First-principles data

HfPt2S2Se4 (P3m1), -1.6% isotropic strain within the (0001) plane | sX-LDA | calculated minimum vertical band gap 1.293 eV
As2SnTeSe4 (P1) | GW (G₀W₀@HSE06) | calculated minimum vertical band gap 1.977 eV
WMoO6 (P4/mmm), at 5 gigapascals | MS2 (remark: doubtful: the gap is so narrow that the bands may be crossed or inverted) | calculated minimum vertical band gap 0.430 eV
Ga3Al2P4As (R3m), +1.5% (0001) biaxial strain, out-of-plane dimension fixed | HSE | calculated minimum vertical band gap 2.234 eV
Li2CdSTe (P3m1) | r²SCAN | calculated minimum vertical band gap 2.128 eV
C6H10Cl4N4Sn (P-1), at 1 gigapascals | r2SCAN+D3(BJ) | calculated minimum vertical band gap 1.768 eV
Pb2SO (Pmma), on the lattice of Ba2SO | HSE (remark: doubtful: the gap is so narrow that the bands may be crossed or inverted) | calculated minimum vertical band gap 0.521 eV
Pb2CdBr6 (P-31m), -1% [11-20] uniaxial strain | HSE | calculated minimum vertical band gap 3.632 eV
InBN2 (R3m), on the lattice of GaBN2 | GGA-PBEsol | calculated minimum vertical band gap 1.535 eV
C2H6N4Se2 (P21/c) | HSE06+D3 | calculated minimum vertical band gap 2.191 eV
CoPS (Pmn21) | r²SCAN | calculated minimum vertical band gap 1.056 eV
Sc5AlGaN7 (R3m), -0.5% isotropic strain within the (0001) plane | HSE | calculated minimum vertical band gap 2.112 eV